Calculated properties

## Ga4B3As7 (space group Cm, monoclinic), neutral V_{Ga} (site 3 of 4), 42-atom supercell, referenced to the pure elements
SevenNet-0 (machine-learned potential) results
formation energy: 0.8 eV

## WNb4Ge3 (101) (space group I4/mcm, tetragonal), 11.4 Å thick film
HSE06 results
work function: 4.1 eV

## VW3Rh8 (space group C2/m)
r²SCAN results
formation energy: -0.2 eV per atom

## Zn3ZrY2 (space group P-3m1, trigonal), neutral Zr_{Y}, supercell of 36 atoms
PBEsol results
density of states within about 0.4 eV of the Fermi level: 0.916 states/eV per atom

## ScSb3Se4Te2 (space group Cm, monoclinic), two-dimensional crystal, 1 monolayer
r²SCAN+D3(BJ) results
mean distance to the nearest neighbour: 2.784 Å
height between the outermost atoms: 6.876 Å
lattice constant a: 4.041 Å
lattice constant b: 7.098 Å

## MoTaS3Se (space group P-3m1, trigonal), neutral V_{Se}, supercell of 36 atoms
r²SCAN+rVV10 results
density of states within about 0.4 eV of the Fermi level: 0.276 states/eV per atom

## BiPtS (001) (space group P213, cubic), 12.6 Å thick film
MS-B86bl results
density of states within about 0.2 eV of the Fermi level: 0.266 states/eV per atom

## SiN2 (space group Pa-3, cubic), Rh_{Si}, sublattice concentration 1/16
HSE06 results
lattice constant a: 4.446 Å
mean distance from the doped site to its 6 nearest neighbours: 1.982 Å
change in volume per atom: 1.733 %

## MgLiCsS2 (space group C2/m, monoclinic)
DSH results
calculated widest gap near the Fermi level: 5.424 eV
calculated gap between filled and empty levels: 5.424 eV

## Pt3RuZr4Ge4 (space group Pm, monoclinic)
PET-OMat-S (machine-learned potential) results
bulk modulus: 165 GPa

## Cu2ScO4 (space group I41/a, tetragonal)
LDA results
density of states within about 0.4 eV of the Fermi level: 0.482 states/eV per atom
spin polarisation near the Fermi level: 7.59 %
largest spin moment on one atom: 0.097 μB

## Ir2V (space group I41/amd, tetragonal)
r²SCAN results
lattice constant a: 3.786 Å
lattice constant c: 23.15 Å
density: 17.43 g/cm³
mean distance to the nearest neighbour: 2.665 Å
shortest distance between two atoms: 2.659 Å

## 1T-PtS2, Na_{Pt}, sublattice concentration 1/9
PBE0 results
calculated widest gap near the Fermi level: 0.449 eV
calculated gap between filled and empty levels: 0.000 eV
expt.: undoped PtS2 (P-3m1): band gap 0.95 eV (layer-type structure)

## TaRh2 (space group Cmcm), (010) surface, 11.9 Å film
vdW-DF2 results
density of states within about 0.2 eV of the Fermi level: 0.793 states/eV per atom

## TiHfSi (space group P-62m, hexagonal)
r²SCAN+SOC results
volume: 17 Å³ per atom

## Pb6SSe2Te3 (space group P1, triclinic), Bi_{Te} (site 2 of 3), sublattice concentration 1/6
SevenNet-0 (machine-learned potential) results
substitution energy: 1.1 eV